DFT results

BaCoSn3 (I4mm) by DFT-r2SCAN -> mean Bader basin volume V_Bader of Ba 26.2 Å3, mean Bader basin volume V_Bader of Co 17.4 Å3, mean Bader basin volume V_Bader of Sn 27.8 Å3